First-principles data

## amorphous InGaZnO4, O atom (bonded to 3 In and 1 Ga; 3.34 Å from the defect) at an O vacancy holding two H (charge 0; as one H on metal and a hydroxyl; the missing O was bonded to 3 In; nearest metals In at 2.0 Å, In at 2.1 Å, In at 2.3 Å, Zn at 3.0 Å and Zn at 3.2 Å)
r²SCAN results
remark: such values missed their lab check; a learned potential made the glass; it may ionize in a larger cell; includes a lasting rearrangement of the glass
C_Q (e²qQ/h) of ¹⁷O: 3.19 MHz
asymmetry ηQ of the quadrupole coupling tensor: 0.33